Computed values

Task: estimate the RPBE on rescaled r2SCAN geometries result for cleavage through a sheet of Hf on Cu sites in the (100) plane of Cu (Fm3̄m) (3.92 Hf atoms/nm² (1 per 4 primitive surface cells), charge-neutral supercell, cleaved between atomic layers 1.79 Å apart) (remark: the same calculation in r2SCAN missed its lab check).
Answer: change in the relaxed work of separation per Hf atom (its segregation energy from the crystal to the new surface, negative if it embrittles) 0.25 eV and relative change in the relaxed work of separation (from the pure crystal's) 5.9 %